Calculated properties

Q: What does r2SCAN+rVV10 give for the Re-Ir-Pt compound ReIrPt [No. 62]?
A: The ΔE_f is -0.08 eV per atom.

Q: What does r2SCAN+U give for titanium borate [No. 15]?
A: The ΔE_f is -2.96 eV per atom.

Q: What does r²SCAN give for Al₄GaNiCoZr [No. 107]?
A: The ΔE_f is -0.58 eV per atom.

Task: estimate the r²SCAN result for anatase hafnium oxide.
Answer: ΔE_f -3.77 eV per atom
Experiment gives HfO2 (monoclinic, P21/c) a formation enthalpy of -1144.7 kJ/mol (298 K).

Q: What does HSE06 give for ordered WTe₁.₅Se₀.₅ [No. 64]?
A: The calculated smallest valence-to-conduction band separation at the same k-point is 1.30 eV and the bandgap calculated with spin–orbit coupling (SOC) is 1.00 eV.

Task: estimate the r2SCAN+rVV10 result for potassium scandium bromide (K₃ScBr₆) [No. 15].
Answer: bulk elastic modulus 18 GPa

Task: estimate the G₀W₀@r2SCAN result for CF-type monocalcium aluminate.
Answer: calculated E_g^QP (G₀W₀) 8.38 eV

Q: What does r²SCAN give for W4CoIr3 [Pmm2]?
A: The crystal density is 19.64 g/cm^3, the E_compound − E_competing phases is 69 meV atom⁻¹, the cohesive energy per atom is 7.40 eV per atom and the N(E_F) is 0.61 per eV per atom.

Task: estimate the r²SCAN result for ordered ZnSe₀.₅S₀.₅ [No. 33].
Answer: net magnetization 0.00 Bohr magnetons per atom

Q: What does r²SCAN give for manganese titanium oxide (MnTi₂O₅) [No. 63]?
A: The shear modulus of elasticity is 66 GPa and the Young's modulus of elasticity is 176 GPa.

Q: What does r²SCAN give for the (001) face of hafnium tantalum nitride (Hf₄TaN₄) [No. 87]?
A: The surface energy is 1.78 J/m2.

Task: estimate the r²SCAN result for Ba5LaAu2Sc3O10 [Cmcm].
Answer: crystal density 6.23 g/cm^3 and cohesive energy per atom 5.93 eV per atom

Q: What does r²SCAN give for CaB₅C₂N₂H₃ [No. 36]?
A: The calculated band-gap energy is 2.02 eV.

Task: estimate the r²SCAN result for ScB₃C₃ [No. 167].
Answer: volume 10.3 Å3/atom

Task: estimate the r²SCAN result for the Gd₂KH₂S₂ (01-18) surface [No. 166].
Answer: workfunction 2.28 eV

Task: estimate the r²SCAN result for the (211) face of strontium lanthanum selenide (SrLa₂Se₄) [No. 122].
Answer: surface energy 0.66 J/m2